Calculated properties

tetragonal Ga$_{2}$AlSb$_{3}$ (No. 119); DFT (PBEsol); bulk modulus: 52 GPa
K2PtBr4 (P4/mmm), -2% biaxial strain in the (001) plane; LAK (remark: doubtful); hole mass (harmonic mean over directions): 3.306 m_e
face-centered cubic Al, under 10 GPa pressure; r2SCAN meta-GGA; resistivity at 300 K: 1.4 μΩ cm [lab value: Al (fcc, Fm-3m) at ambient pressure: resistivity = 2.7 μΩ cm (298 K)]
trigonal Ta$_{3}$VC$_{2}$ (No. 156); PET-OMat-S (machine-learned potential); bulk modulus: 230 GPa